DFT results

single Mo adatom on Cu(100) with Zr in a quarter of its top layer by PBEsol (remark: the same calculation in r2SCAN+rVV10 missed its lab check on metal adatoms; the adatom is metastable, as it's lower once it enters or rearranges the surface; functionals disagree on its spin; the added element's arrangement is assumed) => adatom adsorption energy E_ads (gas-phase atom as zero, negative if bound) -4.358 eV
single gold adatom on a bare TiN(100) surface by rev-vdW-DF2 (remark: the same calculation in r2SCAN+rVV10 missed its lab check on metal adatoms; the program warned about an electronic state) => adatom adsorption energy E_ads (gas-phase atom as zero, negative if bound) -2.546 eV
isolated H atom on a single MoS₂ layer by rev-vdW-DF2 (remark: not checked against measurements) => adatom adsorption energy E_ads (gas-phase atom as zero, negative if bound) -0.797 eV
Co adatom on Ir(100) by PBEsol (remark: the same calculation in r2SCAN+rVV10 missed its lab check on metal adatoms) => adatom adsorption energy E_ads (gas-phase atom as zero, negative if bound) -5.568 eV
single Co adatom on one layer of pseudomorphic Nb on Ta(110) by PBEsol (remark: the same calculation in r2SCAN+rVV10 missed its lab check on metal adatoms; functionals disagree on its spin; the added element's arrangement is assumed) => adatom adsorption energy E_ads (gas-phase atom as zero, negative if bound) -5.118 eV
Cl adatom on Pt(111) by RPBE (remark: not checked against measurements) => adatom adsorption energy E_ads (gas-phase atom as zero, negative if bound) -2.301 eV
a single Ru adatom on monolayer WSe2 by rev-vdW-DF2 (remark: the same calculation in r2SCAN+rVV10 missed its lab check on metal adatoms) => adatom adsorption energy E_ads (gas-phase atom as zero, negative if bound) -2.518 eV
single indium adatom on a bare InP(110) surface by rev-vdW-DF2 (remark: the same calculation in r2SCAN+rVV10 missed its lab check on metal adatoms) => adatom adsorption energy E_ads (gas-phase atom as zero, negative if bound) -1.979 eV
lone zirconium adatom on Zr(0001) by r2SCAN+rVV10 (remark: this method missed its lab check on metal adatoms; the slab's magnetism may be an artefact) => adatom adsorption energy E_ads (gas-phase atom as zero, negative if bound) -4.807 eV
single Mo adatom on W(110) with Ni in a quarter of its top layer by r2SCAN+rVV10 (remark: this method missed its lab check on metal adatoms; the added element's arrangement is assumed) => adatom adsorption energy E_ads (gas-phase atom as zero, negative if bound) -5.412 eV
single Cu adatom on bare CoSi2(111), ending in a Si-Co-Si trilayer by RPBE (remark: the same calculation in r2SCAN+rVV10 missed its lab check on metal adatoms) => adatom adsorption energy E_ads (gas-phase atom as zero, negative if bound) -3.645 eV
lone Co adatom on Co(0001) strained biaxially by −3% by r2SCAN+rVV10 (remark: this method missed its lab check on metal adatoms) => adatom adsorption energy E_ads (gas-phase atom as zero, negative if bound) -3.902 eV
single Co adatom on 4H-SiC(0001), with one H on each top Si atom by PBEsol (remark: the same calculation in r2SCAN+rVV10 missed its lab check on metal adatoms) => adatom adsorption energy E_ads (gas-phase atom as zero, negative if bound) -3.664 eV
a single W adatom on one layer of pseudomorphic Re on Ru(0001) by RPBE (remark: the same calculation in r2SCAN+rVV10 missed its lab check on metal adatoms; the added element's arrangement is assumed) => adatom adsorption energy E_ads (gas-phase atom as zero, negative if bound) -6.401 eV
a single Ir adatom on bare InAs(110) by r2SCAN+rVV10 (remark: this method missed its lab check on metal adatoms; the adatom is metastable, as it's lower once it enters or rearranges the surface; it lies within the top layers, so is no ordinary adatom) => adatom adsorption energy E_ads (gas-phase atom as zero, negative if bound) -4.914 eV
isolated W adatom on the clean (001) surface of tetragonal β-Mo₂N-type W₂N by r2SCAN+rVV10 (remark: this method missed its lab check on metal adatoms; the adatom is metastable, as it's lower once it enters or rearranges the surface; the slab's magnetism may be an artefact; the surface is metastable, as it has a lower form) => adatom adsorption energy E_ads (gas-phase atom as zero, negative if bound) -5.800 eV
a single Ru adatom on one layer of pseudomorphic W on Mo(110) by PBEsol (remark: the same calculation in r2SCAN+rVV10 missed its lab check on metal adatoms; the added element's arrangement is assumed) => adatom adsorption energy E_ads (gas-phase atom as zero, negative if bound) -7.577 eV
S/θ-TaN(0001) (single adatom, clean Ta-terminated surface) by RPBE (remark: not checked against measurements) => adatom adsorption energy E_ads (gas-phase atom as zero, negative if bound) -6.432 eV
isolated Pd adatom on H-passivated Si(111) with one H per top-layer Si atom by HSE06+D3(BJ)//r2SCAN+rVV10 (remark: the same calculation in r2SCAN+rVV10 missed its lab check on metal adatoms; it lies within the top layers, so is no ordinary adatom) => adatom adsorption energy E_ads (gas-phase atom as zero, negative if bound) -3.043 eV
Mo adatom on V(110) by r2SCAN+rVV10 (remark: this method missed its lab check on metal adatoms; the slab's magnetism may be an artefact) => adatom adsorption energy E_ads (gas-phase atom as zero, negative if bound) -4.571 eV
Co adatom on Rh(111) by RPBE (remark: the same calculation in r2SCAN+rVV10 missed its lab check on metal adatoms) => adatom adsorption energy E_ads (gas-phase atom as zero, negative if bound) -3.190 eV
N adatom on Al(111) by PBEsol (remark: not checked against measurements) => adatom adsorption energy E_ads (gas-phase atom as zero, negative if bound) -6.838 eV
a single W adatom on bare α-Al2O3(0001) by PBEsol (remark: the same calculation in r2SCAN+rVV10 missed its lab check on metal adatoms) => adatom adsorption energy E_ads (gas-phase atom as zero, negative if bound) -2.546 eV
Cu/1T-PtSe₂ monolayer (single adatom) by PBEsol (remark: the same calculation in r2SCAN+rVV10 missed its lab check on metal adatoms) => adatom adsorption energy E_ads (gas-phase atom as zero, negative if bound) -2.160 eV